{"compound": "substrate-free HfO2 film 6 cation layers thick, cut parallel to the (-111) plane of the monoclinic P21/c crystal", "system": "bare, doped with 1 Mg for Hf and 1 O vacancy per 44 Å² cell, dopants in the middle layers", "method": "one-shot HSE06 on r2SCAN+rVV10 orbitals and geometries", "remark": "not checked against measurements", "solution energy (taking up rock-salt MgO and giving off monoclinic HfO2) [eV per Mg]": 1.939}
{"compound": "H3O⁺-assisted Si–O bond scission by HF in the hafnium silicate cluster Si(OH)3-OHf(OH)3 in water", "system": "3 further explicit waters, etchant at 1 mol/L, its parts already together, an alternative to the lowest path found, associative path", "method": "PBE0-D3(BJ)/SMD//B3LYP-D4", "remark": "this method missed its lab check; the metal has fewer neighbors than in many solids, so may react far more easily than its film; the metal may hold too few waters; forms with a further bridge, which can be much lower, were left out", "effective activation Gibbs energy at 25 °C (maximum rise above the lowest preceding minimum, reactants included) [kJ mol⁻¹]": 75.1}
{"compound": "non-crystalline Al2O3 with 7.2 surface OH groups per square nanometer", "system": "reaction O-H* + MoO2Cl2 → O-MoO2Cl* + HCl at a full inhibitor layer of butylphosphonic acid (bound by BuPO3H2 + OH* → PC4H10O3* + H2O; 5.4 per nm²), 1.11 nm² cell, gas at 10 Pa", "method": "transition-state theory on ωB97M-V//r2SCAN+rVV10", "remark": "not checked against measurements; from a constrained structure, not a true saddle; one patch of a glass that a learned potential made; the reference layer relaxed to a lower form; the slab has a lower form; with estimated vibrations", "log10 of the rate constant from the adsorbed state in s⁻¹ at 400 °C": -27.6}
{"compound": "pristine Pt(111)", "system": "one impact of a neutral 4 eV Xe atom, incident at 45° from the normal, on a line that passes 0.94 Å from Pt at the top and 1.90 Å from Pt at the top, slab at 0 K, depths below the host's highest atom, negative above it", "method": "r2SCAN molecular dynamics", "remark": "the total energy wasn't well conserved; one trajectory, not a mean", "kinetic energy carried by the projectile 137.1 fs into the trajectory [eV]": 2.49, "kinetic energy carried by the projectile 173.1 fs into the trajectory [eV]": 2.39, "kinetic energy carried by the projectile 245.1 fs into the trajectory [eV]": 2.66, "kinetic energy carried by the projectile 311.1 fs into the trajectory [eV]": 2.73, "kinetic energy carried by the projectile 347.1 fs into the trajectory [eV]": 2.71, "kinetic energy carried by the projectile 419.1 fs into the trajectory [eV]": 2.65}
{"compound": "amorphous SiO2 bearing 4.1 silicon-bound CH3 groups per square nanometer", "system": "C atom (in C4H8O; bonded to 3 H and C) of reacted butanal (turned into C5H11O (with CH3 from the slab, on Si)), coverage 0.69 per nm²", "method": "PBEsol ΔSCF on r2SCAN+rVV10 geometries", "remark": "its lab check passed, but had no case like this; one small patch, and a learned potential made the glass; other products may be lower", "C 1s core-level binding energy (CLBE, from the surface's pre-adsorption vacuum level, aligned to one measured peak) [eV]": 289.73}
{"compound": "Si(110), with one H on each top Si atom", "system": "reaction Si2H6 → SiH2(SiH3)* + H* (opening one of the surface's Si-Si bonds), 1.25 nm² cell", "method": "r2SCAN+rVV10", "Si-Si separation at the saddle point (bond formed in the reaction) [Å]": 2.45, "dTS(H–Si) of the bond formed in the reaction [Å]": 1.80, "Si–H separation at the saddle point for the bond that breaks [Å]": 1.95, "Si-Si distance at the transition state, for a bond that the reaction breaks [Å]": 2.50, "lower bound on the imaginary frequency of the transition state [cm^-1]": 640}
{"compound": "3C-silicon carbide", "system": "iodine-on-carbon substitution, charge +3, no free-carrier scattering, 1e20 defects/cm³", "method": "r2SCAN + T-matrix and Boltzmann transport", "remark": "this method missed its lab check on dopants that give free carriers", "mode-averaged phonon scattering rate at 2 THz due solely to defect-induced mass disorder [ns⁻¹]": 1.5, "mode-averaged phonon scattering rate at 3 THz due solely to defect-induced mass disorder [ns⁻¹]": 13, "mode-averaged phonon scattering rate at 4 THz due solely to defect-induced mass disorder [ns⁻¹]": 110, "mode-averaged phonon scattering rate at 6 THz due solely to defect-induced mass disorder [ns⁻¹]": 270, "mode-averaged phonon scattering rate at 8 THz due solely to defect-induced mass disorder [ns⁻¹]": 79, "mode-averaged phonon scattering rate at 12 THz due solely to defect-induced mass disorder [ns⁻¹]": 75}
{"compound": "amorphous oxide with a metal composition of In:Ga:Zn = 1:4:1", "system": "Ga atom (bonded to 4 O; 2.78 Å from the defect) at an O vacancy (charge 0; the missing O was bonded to 1 In and 1 Ga; nearest metals Ga at 1.6 Å, In at 1.7 Å, Ga at 2.8 Å, Zn at 3.0 Å and Ga at 3.7 Å)", "method": "DFT (r2SCAN)", "remark": "not checked against measurements; a learned potential made the glass; with the core hole its sign may differ", "Ga 1s binding energy shift in the initial-state approximation, relative to the Ga mean in the pristine film [eV]": -0.39, "initial-state ΔBE(Ga 1s) vs. the same atom without the defect [eV]": 0.00}
{"compound": "amorphous oxide of In and Ga in the atomic ratio 1:1", "system": "O atom (neighbours Ga at 1.88 Å (which has 5 O), Ga at 2.05 Å (5 O), In at 2.10 Å (5 O), In at 2.37 Å (6 O)), defect-free, quenched sample 3", "method": "HSE06 ΔSCF on r2SCAN geometries", "remark": "not checked against measurements; a learned potential made the glass", "XPS chemical shift ΔEb of the O 1s level relative to its mean in the defect-free film [eV]": 0.11}
{"compound": "an isolated pair of neutral As and Au atoms", "system": "lowest electronic state found, head-on collision, by centre-of-mass energy", "method": "scalar-relativistic CCSD(T)", "remark": "not checked against measurements", "classical turning point at 1 eV [Å]": 1.860, "classical turning point at 3 eV [Å]": 1.776, "classical turning point at 10 eV [Å]": 1.614, "classical turning point at 30 eV [Å]": 1.411, "classical turning point at 100 eV [Å]": 1.161, "classical turning point at 300 eV [Å]": 0.928}
{"compound": "FeSi-type ruthenium monosilicide", "space_group": "P2_13", "system": "carbon at an interstitial site", "method": "hybrid DFT (HSE06)", "closest carbon–silicon distance, charge state +2 [Å]": 1.98, "closest carbon–silicon distance, charge state 0 [Å]": 1.77}
{"compound": "P in place of one Pd atom in the top plane of the Pd(100) surface", "method": "rev-vdW-DF2", "height h of P above the top atoms of the bare surface [Å]": -0.40, "off-site displacement of P [Å]": 0.40, "shortest P–Pd distance [Å]": 2.45, "net charge on phosphorus (Bader partitioning) [e]": 0.19, "maximum host-atom displacement Δr_max [Å]": 0.39}
{"compound": "the gas-phase dissociation NiCl(OH) → NiCl + OH", "method": "CCSD(T)//ωB97X-D3(BJ)", "remark": "not checked against measurements", "bond dissociation energy D_0 [eV]": 3.94}
{"compound": "amorphous oxide of Ga and Zn in the atomic ratio 5:1", "system": "Ga atom (neighbours O at 1.82, 1.91 and 1.96 Å; nearest metal Ga at 3.10 Å; 2.02 Å from the defect) with the most spin in its sphere at an O vacancy holding one H (charge 0; as H on metal; the missing O was bonded to 3 Ga; nearest metals Ga at 1.8 Å, Ga at 2.0 Å, Ga at 2.1 Å, Ga at 3.2 Å and Ga at 3.4 Å)", "method": "LAK on r2SCAN geometries", "remark": "a learned potential made the glass; it may ionize in a larger cell; this form is never the stable one in HSE06", "atomic s spin population ρs in the PAW sphere [electrons]": 0.233, "atomic p spin population (PAW sphere) [electrons]": 0.116, "d-projected spin population within the atomic PAW sphere [electrons]": -0.008}
{"compound": "CH2CH2CH2C/Ir(211)", "method": "rev-vdW-DF2", "shortest adsorbate-to-substrate C–Ir bond distance [Å]": 2.01, "shortest adsorbate-to-substrate H–Ir bond distance [Å]": 1.98, "length of the longest C-C bond within the adsorbed species [Å]": 1.54, "r(C–H) within the adsorbate [Å]": 1.17}
{"compound": "gas-phase reaction cyclo[CH(SiI3)CHCHCHCH] → cyclo[CHCHCHCHCHI] + SiI2", "method": "CCSD(T)//PBE0-D3(BJ)", "remark": "not checked against measurements", "molar enthalpy of reaction at 298 K [kJ mol⁻¹]": 275.6}
{"compound": "bulk LiF", "space_group": "Fm-3m", "system": "etch reaction LiF(s) + 2 pyridine(g) → LiF(py)2(g) (py = pyridine)", "method": "HSE06-D3(BJ)//r2SCAN+rVV10", "remark": "only r2SCAN+rVV10 has a lab check's verdict", "overall reaction energy per removed atom [eV]": 1.33}
{"compound": "tetragonal TaAs (tantalum arsenide)", "space_group": "I4_1md", "system": "freestanding 0.52-nm-thick (100)-oriented thin film, 3 atomic layers", "method": "RPBE on rescaled r2SCAN geometries", "remark": "this method missed its lab check on elements' work functions", "work function [eV]": 4.51}
{"compound": "reactant complex of the gas-phase abstraction Ni(tmeda)Cl2 + H → Ni(tmeda)Cl + HCl", "system": "doublet; tmeda: tetramethylethylenediamine", "method": "ωB97X-D3(BJ)", "nickel–chlorine distance for the bond that the reaction cleaves [Å]": 2.19, "MBO(Ni–Cl) for the bond broken during the reaction": 0.85, "distance between the H and Cl atoms that become bonded in the reaction [Å]": 2.40, "MBO(H–Cl) for the bond formed during the reaction": 0.04}
{"compound": "splitting of chemisorbed C2H5 into adsorbed C2H4 and a hydrogen adatom on Si-terminated MoSi2(112) with the tetragonal structure", "method": "harmonic transition-state theory on RPBE//rev-vdW-DF2", "log10 k_fwd (s⁻¹) at 200 °C": -6.2, "log10 k_fwd (s⁻¹) at 300 °C": -2.8, "log10 k_fwd (s⁻¹) at 400 °C": -0.5, "log10 kb (s⁻¹ per site, unit coverages) at 300 °C": 1.4}
{"compound": "Rh5Ga2As", "space_group": "Pbam", "system": "axes c < a < b", "method": "DFT (r2SCAN)", "lattice parameter a [Å]": 5.453, "length of lattice vector b [Å]": 10.186, "c [Å]": 4.017}
{"compound": "β-gallium oxide", "system": "cobalt-on-gallium substitution, in its lowest form at each charge", "method": "hybrid DFT (HSE06)", "remark": "the supercell may bias an open shell's anisotropy; not checked against measurements", "lowest principal value of the elastic dipole tensor for q = -1, EF = E_VBM (positive = expansive) [eV]": 3.9, "P2 (principal elastic dipole components ordered P1 ≤ P2 ≤ P3, positive = expansive), q = -1, EF = E_VBM [eV]": 4.3, "maximum principal elastic dipole, charge -1, EF − E_VBM = 0 (positive for expansion) [eV]": 5.3}
{"compound": "reactant-side complex (gas-phase ligand exchange, InF3 + Si2H6 → InHF2 + SiH3SiH2F)", "system": "singlet", "method": "r2SCAN-D4//ωB97X-D3(BJ)", "remark": "not checked against measurements", "ΔH(298 K) relative to separated reactants [kJ mol⁻¹]": -42.3}
{"compound": "H⁺ release from [Ga(C2H7NO)(H2O)4]³⁺ to form [Ga(C2H7NO)(OH)(H2O)3]²⁺ in aqueous solution", "system": "ligand, in any protonation state: ethanolamine", "method": "PBE0-D3(BJ)/SMD//B3LYP-D4 with no outer waters and a literature proton hydration energy", "remark": "the same calculation in ωB97M-V/SMD missed its lab check; the method's mean absolute error on like measurements is 4.1 log units", "−log Ka at 25 °C": -1.5}